## trirutile Cr2TeO6
r2SCAN+U results
density ρ: 5.79 g cm⁻³
energy relative to the most stable decomposition products: -124 meV/atom

## La2YAs2 in R-3m
DFT (r2SCAN) results
density ρ: 5.53 g cm⁻³
energy relative to the most stable decomposition products: 65 meV/atom
cohesive energy per atom: 4.95 eV/atom
density of states at the Fermi level: 0.28 per eV per atom